Computed values

Within N12, BaSrAg2Se3 (Cm) is found to have an energy of mixing ΔE_mix (reference states: Ba2Ag2Se3 and Sr2Ag2Se3, both in space group C2/m) of 7.592 meV/atom.